We ran HSE06//r2SCAN+rVV10 on the removal of one surface atom as SiF(g) on Si(111), with one Cl on each top Si atom, after replacing 0.9 Cl per nm² by F (1.15 nm² cell) (remark: not checked against measurements; an upper bound) and found that its lowest removal energy found among the sites, with any ligands supplied by the surface is 6.11 eV.
We ran RPBE//r2SCAN+rVV10 on the removal of one surface atom as CuF(g) on initially bare Cu(111), after adsorbing 4.6 F per nm² (0.66 nm² cell) (remark: not checked against measurements; an upper bound) and found that its lowest removal energy found among the sites, with any ligands supplied by the surface is 2.74 eV.
When the removal of one surface atom as GeCl4(g) on initially bare Si0.5Ge0.5(100), with buckled dimers (p(2×2)), after adsorbing 3.3 HCl per nm² (1.23 nm^2 surface supercell) is calculated with r2SCAN+rVV10 (remark: not checked against measurements; an upper bound; one random arrangement of the alloy), the lowest removal energy found among the sites, with any ligands supplied by the surface is 8.05 eV.
We ran HSE06//r2SCAN+rVV10 on the removal of one surface atom as AlF3(g) on fluorinated α-Al2O3(0001) with a bridging F coverage of 15.3 per nm², in which 2.2 O per nm² have been replaced by 2 F each (1.37 nm^2 surface supercell) (remark: not checked against measurements; a rebuilt layer, which a real surface needn't reach; an upper bound) and found that its lowest removal energy found among the sites, with any ligands supplied by the surface is 2.78 eV.